DFT results

| compound | symmetry | case | method | remark | result |
|---|---|---|---|---|---|
| Hf/C co-substituted wurtzite Al₀.₆₇Sc₀.₃₃N (4.17% of cation sites Hf, 4.17% of anion sites C) | - | fully relaxed, one Al₃₀Sc₁₆Hf₂C₂N₄₆ SQS, uniform switching through the layered hexagonal (P6_3/mmc) structure | DFT (r2SCAN) | not checked against measurements | ferroelectric switching barrier 84.8 meV per formula unit; end-point energy difference of the switching path (final minus initial) at fixed dopant arrangement 7.4 meV per formula unit; spontaneous polarization Ps (half the switched charge along c) 103.1 μC cm⁻² |
| 3C-carborundum | - | Siᵢ, 3C, q = +3, Td | DFT (r2SCAN) | - | average distance between the defect Si atom and 4 neighboring C atoms 1.830 Å; total spin magnetic moment 1 Bohr magnetons |
| ScF3(100) at its fivefold site | - | ligand transfer F* + SiHCl(CH3)2 → Cl* + SiHF(CH3)2, which hands Cl to a top Sc atom (originally bonded to 5 F), 1.62 nm² cell | transition-state theory on ωB97M-V//r²SCAN+rVV10 | r2SCAN+rVV10 missed its lab check on barriers; a lower path may exist | log10 of the gas-surface reaction rate per open site in s⁻¹ at 1 Torr and 150 °C, gas phase as the initial state 3.2; log10 of the gas-surface reaction rate per open site in s⁻¹ at 1 Torr and 250 °C, gas phase as the initial state 2.5; log10 of the gas-surface reaction rate per open site in s⁻¹ at 1 Torr and 350 °C, gas phase as the initial state 2.0; base-10 logarithm of the forward rate constant in s⁻¹ at 150 °C, with the adsorbed state as the initial state 4.3; base-10 logarithm of the forward rate constant in s⁻¹ at 250 °C, with the adsorbed state as the initial state 5.8; base-10 logarithm of the forward rate constant in s⁻¹ at 350 °C, with the adsorbed state as the initial state 6.7 |
| cubic boron monophosphide (BP) | F4̄3m, No. 216 | pure shear stress on the (111) plane in the [11̄0] direction | DFT (r2SCAN) | - | strain normal to the shear plane at 1.4% shear strain 0.0 %; strain normal to the shear plane at 3.5% shear strain 0.1 %; strain normal to the shear plane at 7% shear strain 0.2 %; strain normal to the shear plane at 10.5% shear strain 0.4 %; strain normal to the shear plane at 14% shear strain 0.7 %; strain normal to the shear plane at 17.5% shear strain 0.9 % |
| SiH2(NHtBu)2 adsorbed on a free monolayer of MoS2, with one top S in 16 missing | - | adsorbed as the whole molecule, 0.72 per square nanometre | RPBE-D3//r²SCAN+rVV10 | not checked against measurements | adsorption energy, negative when adsorption is favourable -0.77 eV |
| ZrB2 | P6/mmm | Cr migration by the vacancy mechanism, on Zr's site, paired with a vacancy of Zr | optB86b-vdW on r²SCAN geometries | not checked against measurements; activation energies built on it missed their lab check | activation energy for migration within the (001) plane 5.23 eV; Em (3D), upper bound 8.08 eV; peak energy of the highest impurity–vacancy exchange step, measured from the most strongly bound impurity–vacancy pair 3.65 eV |
| K-doped monoclinic ZrO₂ (P21/c) with K on 6.25% of cation sites and charge-compensating vacancies on 4.69% of O sites | - | cell and ions relaxed to zero stress, single Zr₃₀K₂O₆₁ SQS cell | DFT (r2SCAN) | not checked against measurements; a more distorted form of the stress-free polar phase is lower | ΔE vs. Pca2_1 -33.9 meV per formula unit |
| initially bare Si0.5Ge0.5(100), with buckled dimers (p(2×2)), after adsorbing 9.8 F per nm² | - | removal of one surface atom as SiF4(g), 1.23 nm² cell | HSE06//r²SCAN+rVV10 | not checked against measurements; a rebuilt layer, which a real surface needn't reach; an upper bound; one random arrangement of the alloy | energy of removal at the most favourable site found, using surface ligands where any are needed 1.66 eV |